[r2SCAN+rVV10] zero-bias junction of w-Zn0.67Mg0.33O(0001) with Ta-terminated TaC(111) on both sides, single-domain film of 8 cation layers, zigzag-chain ordering of the minority cation, NaCl-type TaC coherently strained to the film (remark: not checked against measurements): minimum principal strain of the electrode matched to the film (tensile positive) = 2.8 %, higher principal epitaxial strain of the electrode on the film (tensile positive) = 2.8 %